* Cr3Si (chromium silicide) (space group Fm-3m): vdW-DF2 (remark: doubtful) magnetic moment 0.44 μB/atom
* Ba2CuS3 (barium copper sulfide) (space group P-6): PBEsol magnetic moment 0.07 μB/atom
* VMoO5 (vanadium molybdenum oxide) (space group P4/n), +1.2% biaxial strain in the (001) plane: r²SCAN magnetic moment 0.14 μB/atom
* GdReO4Cl (space group P-1): PBE+U magnetic moment 1.14 μB/atom
* Nb9Os4Fe2 intermetallic (space group Cmm2): PBE magnetic moment 0.12 μB/atom
* RbCuVN2 (rubidium copper vanadium nitride) (space group P-4m2): r²SCAN magnetic moment 0.20 μB/atom
* Co2NiAg intermetallic (space group P3m1), +1% uniaxial strain along [0001], other dimensions held: PBEsol magnetic moment 0.96 μB/atom
* MgCr2O4 (magnesium chromium oxide) (space group I41/amd), +3% biaxial strain in the (001) plane: mBJ magnetic moment 0.00 μB/atom
* FeSb (space group P63/mmc): PBE (remark: not the ground state) magnetic moment 0.89 μB/atom
* TiBr3 (titanium bromide), two-dimensional (2D) nanosheet, +1.5% uniaxial strain along a shortest lattice vector, other dimensions held: PBE magnetic moment 0.25 μB/atom
* Fe3Ga3N4Cl4 (space group Imm2), +2.4% biaxial strain in the (001) plane, other dimensions held: PBEsol magnetic moment 0.85 μB/atom
* K2Fe3PdO6 (potassium iron palladium oxide) (space group R-3m): r²SCAN magnetic moment 0.34 μB/atom
* Ni (space group Fm-3m): rSCAN magnetic moment 0.71 μB/atom [experimental value: saturation moment per atom 0.6 μB (bulk)]
* Ni2InCrO5 (nickel indium chromium oxide) (space group Cmcm): PBE+U magnetic moment 0.00 μB/atom
* Cr3NiPb4 intermetallic (space group P-3m1): LAK magnetic moment 1.37 μB/atom
* LiReSbBi (space group I4/mmm): PBE (remark: doubtful) magnetic moment 0.06 μB/atom
* rhombohedral LaFeO3 (space group R-3c): PBE magnetic moment 0.65 μB/atom [experimental value: LaFeO3 (orthorhombic perovskite, Pnma): saturation moment per atom 0.0088 μB (single crystal, in a saturating field, weak ferromagnetic moment of canted antiferromagnet)]
* Ca3Mn2O7 (calcium manganese oxide) (space group Cmcm), -3.6% biaxial strain in the (001) plane: r²SCAN magnetic moment 0.50 μB/atom
* Na2IrO3 (sodium iridium oxide) (space group C2/m), -4.5% biaxial strain in the (001) plane, other dimensions held: PBE magnetic moment 0.17 μB/atom
* TiVCu3Cd3 intermetallic (space group P4mm): PBEsol magnetic moment 0.06 μB/atom
* CaCu5-type LaNi5, -0.8% biaxial strain in the (0001) plane: PBEsol magnetic moment 0.23 μB/atom
* V3RuPd2As3 (vanadium ruthenium palladium arsenide) (space group Cm): PBE magnetic moment 0.32 μB/atom
* V4FeS8 (vanadium iron sulfide) (space group F-43m): r²SCAN magnetic moment 0.77 μB/atom
* CdNi3Mn4O12 (cadmium nickel manganese oxide) (space group Im-3): PBE+U magnetic moment 0.30 μB/atom